Computed values

When the (100) surface of BaSrTiO4 (space group I4mm) (3.9 Å film) is calculated with PBE, the VBM depth below vacuum is 3.97 eV.
We ran HSE03 on a sheet of WSSe (space group P3m1) (1 layer) (remark: doubtful) and found that its VBM depth below vacuum is 6.08 eV.